At the transition-state theory on optB88-vdW//r2SCAN+rVV10 level, tetrakis(tert-butoxo)hafnium adsorbed on a full inhibitor layer of bis(dimethylamino)dimethylsilane (bound by SiMe2(NMe2)2 → SiC6H17N2* + ½ H2; 1.9 per nm²), less one molecule per cell, on bare Ru(0001) slab (simulation cell cross-section 1.57 nm²) (remark: not checked against measurements; with estimated vibrations) shows an Arrhenius desorption activation energy of the intact molecule at 250 °C of 1.59 eV, a log10 of the rate constant for non-dissociative desorption in s⁻¹ at 150 °C of 1.9, a log10 of the rate constant for non-dissociative desorption in s⁻¹ at 250 °C of 5.5 and a log10 of the rate constant for non-dissociative desorption in s⁻¹ at 350 °C of 8.0.